DFT results

Zr$_{2}$TiSn (P4/mmm) was studied in r2SCAN, where its log moment slope with log volume equals 2.10 and its hydrostatic bulk modulus equals 98.6 GPa.

YFeAl11 (C2/m) was studied in r2SCAN, where its log moment slope with log volume equals 3.56 and its hydrostatic bulk modulus equals 89.2 GPa.

Within r2SCAN, Zr$_{5}$CoSb$_{3}$ (P6$_{3}$/mcm) is found to have a log moment slope with log volume of 1.40 and a hydrostatic bulk modulus of 122 GPa.

Within r2SCAN, Mn$_{2}$Pd$_{9}$Cu (P4/mmm) is found to have a log moment slope with log volume of 0.28 and a hydrostatic bulk modulus of 167 GPa.

Within r2SCAN, Ca$_{3}$Co$_{4}$Ga$_{4}$ (I$\bar{4}$3m) is found to have a log moment slope with log volume of 1.86 and a hydrostatic bulk modulus of 74.1 GPa.

Within r2SCAN, GdRh$_{5}$ (P6/mmm) is found to have a log moment slope with log volume of 0.18 and a hydrostatic bulk modulus of 194 GPa.

Within r2SCAN, Ce$_{3}$NbO$_{4}$S$_{3}$ (Pbam) is found to have a log moment slope with log volume of 0.08 and a hydrostatic bulk modulus of 91.2 GPa.

NbV$_{2}$Ga$_{4}$ (I4/mmm) was studied in r2SCAN, where its log moment slope with log volume equals 2.19 and its hydrostatic bulk modulus equals 136 GPa.

Within r2SCAN, HoTiGe (P4/nmm) (remark: 4f moments left out) is found to have a log moment slope with log volume of 0.37 and a hydrostatic bulk modulus of 95.2 GPa.

Within r²SCAN+rVV10, MnNbS5 (P21/m) is found to have a log moment slope with log volume of 0.19 and a hydrostatic bulk modulus of 29.5 GPa.

Sc$_{6}$NiBi$_{2}$ (P$\bar{6}$2m) was studied in r2SCAN, where its log moment slope with log volume equals 0.46 and its hydrostatic bulk modulus equals 72.3 GPa.

CrMnB (C2/m) was studied in r2SCAN, where its log moment slope with log volume equals 3.19 and its hydrostatic bulk modulus equals 171 GPa.